First-principles data

formula  symmetry  case  theory  result
ScLuC$_{3}$N$_{6}$  R3  -  PBEsol  bulk modulus B$_{0}$ 79 GPa
intermetallic Ru$_{2}$ZnAl$_{3}$  P4/mmm  Mg$_\text{Zn}$, substituted fraction x = 1/4  HSE06  substitution energy E$_{sub}$ 0.37 eV
Cs$_{2}$GeBrCl$_{4}$I  I4mm  -  PBEsol  average volume per atom 31.9 A^3/atom
In$_{3}$GaAl$_{2}$P$_{6}$ (indium gallium aluminum phosphide)  Pm  neutral Al$_\text{P}$ (site 3 of 6), supercell size: 24 atoms, reference: pure elements  r2SCAN  E$_{form}$ 3.67 eV